| compound | system | theory | remark | result |
|---|---|---|---|---|
| non-crystalline In–Ga–Zn oxide with [In]:[Ga]:[Zn] = 2:1:3 | Zn atom (bonded to 4 O; 3.81 Å from the defect) at an O vacancy (charge 0; the missing O was bonded to 1 In, 2 Ga and 1 Zn; nearest metals Ga at 1.5 Å, In at 1.9 Å, Zn at 2.0 Å, Ga at 2.4 Å and In at 3.2 Å) | DFT (r2SCAN) | such values missed their lab check; a learned potential made the glass; the sign means little, as η is near 1 | quadrupole coupling C_Q of ⁶⁷Zn -14.2 MHz; field-gradient asymmetry η 0.90 |
| non-crystalline In–Ga–Zn oxide with [In]:[Ga]:[Zn] = 2:1:2 | Zn atom (bonded to 4 O; 3.72 Å from the defect) at an O vacancy holding two H (charge 0; as two H on metals; the missing O was bonded to 2 In and 2 Zn; nearest metals In at 2.2 Å, In at 2.2 Å, Zn at 2.6 Å, Zn at 3.1 Å and In at 3.7 Å) | DFT (r2SCAN) | such values missed their lab check; a learned potential made the glass | quadrupole coupling C_Q of ⁶⁷Zn 34.1 MHz; field-gradient asymmetry η 0.71 |
| non-crystalline In–Ga–Zn oxide with [In]:[Ga]:[Zn] = 4:2:3 | Zn atom (with a share of the trapped electrons; neighbours O at 1.96, 1.96 and 2.05 Å; nearest metal In at 2.74 Å; 2.91 Å from the defect) at interstitial H (charge -1; as a hydroxyl; nearest metals Zn at 2.3 Å, Ga at 2.5 Å, Zn at 2.6 Å, In at 2.8 Å and Zn at 2.9 Å) | HSE06 on r2SCAN geometries | such values missed their lab check; a learned potential made the glass; it may ionize in a larger cell; metals trap two of the electrons, and in HSE06 such forms are almost never as stable as charge +1; includes a lasting rearrangement of the glass | quadrupole coupling C_Q of ⁶⁷Zn -14.2 MHz; field-gradient asymmetry η 0.36 |
| amorphous-phase InGaZnO4 | Zn atom (bonded to 4 O; 3.05 Å from the defect) at interstitial H (charge +1; as a hydroxyl; nearest metals Ga at 2.4 Å, In at 2.6 Å, Ga at 2.8 Å, Ga at 2.9 Å and Zn at 3.0 Å) | HSE06 on r2SCAN geometries | such values missed their lab check; a learned potential made the glass; includes a lasting rearrangement of the glass | quadrupole coupling C_Q of ⁶⁷Zn 20.6 MHz |
| amorphous In-Ga-Zn oxide (In:Ga:Zn = 5:1:6) | Zn atom (bonded to 4 O; 2.78 Å from the defect) at an O vacancy holding one H (charge -1; as H on metal; the missing O was bonded to 2 In and 2 Zn; nearest metals In at 1.6 Å, In at 1.9 Å, In at 2.5 Å, Zn at 2.5 Å and Zn at 2.8 Å) | LAK on r2SCAN geometries | such values missed their lab check; a learned potential made the glass; it may ionize in a larger cell; metals trap two of the electrons, and in HSE06 such forms are almost never as stable as charge +1; includes a lasting rearrangement of the glass | quadrupole coupling C_Q of ⁶⁷Zn 29.8 MHz |
| amorphous In-Ga-Zn oxide (In:Ga:Zn = 2:3:1) | Zn atom (bonded to 5 O; 2.77 Å from the defect) at interstitial H (charge +1; as a hydroxyl; nearest metals Ga at 2.4 Å, Zn at 2.8 Å, In at 2.8 Å, In at 3.4 Å and In at 3.5 Å) | HSE06 on r2SCAN geometries | such values missed their lab check; a learned potential made the glass | quadrupole coupling C_Q of ⁶⁷Zn -34.7 MHz |
| amorphous ternary oxide containing indium and zinc in a mole ratio of 1 to 3 | Zn atom (bonded to 4 O; 3.63 Å from the defect) at an O vacancy holding two H (charge +2; as one H on metal and a hydroxyl; the missing O was bonded to 1 In and 3 Zn; nearest metals Zn at 2.0 Å, Zn at 2.3 Å, Zn at 2.4 Å, In at 2.4 Å and Zn at 3.2 Å) | HSE06 on r2SCAN geometries | such values missed their lab check; a learned potential made the glass | quadrupole coupling C_Q of ⁶⁷Zn -18.3 MHz |
| non-crystalline In–Ga–Zn oxide with [In]:[Ga]:[Zn] = 3:1:1 | Zn atom (bonded to 4 O; 3.82 Å from the defect) at an O vacancy holding one H (charge +1; as H on metal; the missing O was bonded to 3 In and 1 Ga; nearest metals Ga at 1.7 Å, In at 2.3 Å, In at 2.6 Å, In at 2.7 Å and In at 3.3 Å) | DFT (r2SCAN) | such values missed their lab check; a learned potential made the glass | quadrupole coupling C_Q of ⁶⁷Zn -28.5 MHz; field-gradient asymmetry η 0.56 |
| amorphous ternary oxide containing gallium and zinc in a mole ratio of 1 to 1 | Zn atom (bonded to 5 O at 1.99 to 2.27 Å), defect-free, quenched sample 1 | HSE06 on r2SCAN geometries | such values missed their lab check; a learned potential made the glass | quadrupole coupling C_Q of ⁶⁷Zn 18.9 MHz |
| non-crystalline In–Ga–Zn oxide with [In]:[Ga]:[Zn] = 1:2:1 | Zn atom (bonded to 4 O at 1.93 to 2.06 Å), defect-free, quenched sample 1 | DFT (r2SCAN) | such values missed their lab check; a learned potential made the glass | quadrupole coupling C_Q of ⁶⁷Zn -20.8 MHz; field-gradient asymmetry η 0.39 |
| non-crystalline In–Ga–Zn oxide with [In]:[Ga]:[Zn] = 3:1:2 | Zn atom (bonded to 5 O; 3.90 Å from the defect) at an O vacancy holding one H (charge -1; as H on metal; the missing O was bonded to 3 In and 1 Zn; nearest metals In at 1.7 Å, In at 2.1 Å, In at 2.5 Å, In at 2.7 Å and Zn at 3.7 Å) | HSE06 on r2SCAN geometries | such values missed their lab check; a learned potential made the glass; it may ionize in a larger cell; metals trap two of the electrons, and in HSE06 such forms are almost never as stable as charge +1 | quadrupole coupling C_Q of ⁶⁷Zn -24.1 MHz |
| amorphous ternary oxide containing indium and zinc in a mole ratio of 1 to 1 | Zn atom (neighbours O at 1.94, 1.94, 2.03, 2.25 and 2.27 Å; nearest metal Zn at 2.94 Å; 2.42 Å from the defect) at interstitial H (charge +1; as a hydroxyl; nearest metals Zn at 2.4 Å, In at 2.5 Å, Zn at 2.6 Å, In at 2.6 Å and In at 2.7 Å) | LAK on r2SCAN geometries | such values missed their lab check; a learned potential made the glass | quadrupole coupling C_Q of ⁶⁷Zn -23.1 MHz; field-gradient asymmetry η 0.79 |
| non-crystalline In–Ga–Zn oxide with [In]:[Ga]:[Zn] = 1:1:2 | Zn atom (bonded to 5 O; 3.92 Å from the defect) at an O vacancy holding one H (charge +1; as H on metal; the missing O was bonded to 2 In and 2 Zn; nearest metals In at 1.9 Å, Zn at 2.5 Å, In at 2.6 Å, Zn at 3.0 Å and Zn at 3.4 Å) | LAK on r2SCAN geometries | such values missed their lab check; a learned potential made the glass | quadrupole coupling C_Q of ⁶⁷Zn -16.2 MHz |
| non-crystalline In–Ga–Zn oxide with [In]:[Ga]:[Zn] = 1:3:2 | Zn atom (bonded to 3 O; to 4 O without the defect; 2.70 Å from the defect) at an O vacancy (charge +2; the missing O was bonded to 2 Ga and 1 Zn; nearest metals Ga at 2.3 Å, Zn at 2.7 Å, Ga at 3.2 Å, Ga at 3.4 Å and Zn at 3.5 Å) | HSE06 on r2SCAN geometries | such values missed their lab check; a learned potential made the glass | quadrupole coupling C_Q of ⁶⁷Zn 53.3 MHz |
| amorphous In-Ga-Zn oxide (In:Ga:Zn = 1:3:6) | Zn atom (bonded to 5 O; 2.40 Å from the defect) at interstitial H (charge +1; as a hydroxyl; nearest metals Zn at 2.2 Å, Zn at 2.4 Å, Zn at 2.4 Å, Ga at 2.6 Å and Zn at 2.8 Å) | HSE06 on r2SCAN geometries | such values missed their lab check; a learned potential made the glass; includes a lasting rearrangement of the glass | quadrupole coupling C_Q of ⁶⁷Zn 22.0 MHz |
| amorphous ternary oxide containing indium and zinc in a mole ratio of 1 to 5 | Zn atom (bonded to 4 O at 1.89 to 1.98 Å), defect-free, quenched sample 1 | HSE06 on r2SCAN geometries | such values missed their lab check; a learned potential made the glass | quadrupole coupling C_Q of ⁶⁷Zn -13.8 MHz |
| amorphous ternary oxide containing indium and zinc in a mole ratio of 1 to 2 | Zn atom (neighbours O at 1.85, 1.98 and 2.03 Å; H at 1.69 Å; nearest metal Zn at 2.83 Å; 1.69 Å from the defect) at an O vacancy holding two H (charge +2; as one H on metal and a hydroxyl; the missing O was bonded to 2 In and 2 Zn; nearest metals Zn at 2.0 Å, In at 2.1 Å, In at 2.6 Å, Zn at 3.0 Å and Zn at 3.0 Å) | LAK on r2SCAN geometries | such values missed their lab check; a learned potential made the glass | quadrupole coupling C_Q of ⁶⁷Zn -21.0 MHz; field-gradient asymmetry η 0.78 |
| non-crystalline In–Ga–Zn oxide with [In]:[Ga]:[Zn] = 1:1:4 | Zn atom (with a share of the trapped electrons; neighbours O at 1.87, 2.00 and 2.49 Å; nearest metal Zn at 2.48 Å; 1.58 Å from the defect) at an O vacancy holding one H (charge -1; as H on metal; the missing O was bonded to 1 In, 1 Ga and 2 Zn; nearest metals Zn at 1.6 Å, In at 1.6 Å, Zn at 2.1 Å, Zn at 2.4 Å and Ga at 2.9 Å) | DFT (r2SCAN) | such values missed their lab check; a learned potential made the glass; it may ionize in a larger cell; metals trap two of the electrons, and in HSE06 such forms are almost never as stable as charge +1 | quadrupole coupling C_Q of ⁶⁷Zn 39.1 MHz; field-gradient asymmetry η 0.54 |
| amorphous In-Ga-Zn oxide (In:Ga:Zn = 2:2:1) | Zn atom (with a share of the trapped electrons; neighbours O at 1.92, 1.96 and 2.33 Å; nearest metal In at 2.61 Å; 2.41 Å from the defect) at interstitial H (charge -1; as a hydroxyl; nearest metals Zn at 2.4 Å, In at 2.7 Å, In at 2.8 Å, Ga at 2.9 Å and In at 3.1 Å) | DFT (r2SCAN) | such values missed their lab check; a learned potential made the glass; metals trap two of the electrons, and in HSE06 such forms are almost never as stable as charge +1 | quadrupole coupling C_Q of ⁶⁷Zn 32.1 MHz; field-gradient asymmetry η 0.30 |
| amorphous ternary oxide containing gallium and zinc in a mole ratio of 2 to 1 | Zn atom (bonded to 4 O at 1.99 to 2.04 Å), defect-free, quenched sample 1 | DFT (r2SCAN) | such values missed their lab check; a learned potential made the glass | quadrupole coupling C_Q of ⁶⁷Zn -9.7 MHz; field-gradient asymmetry η 0.64 |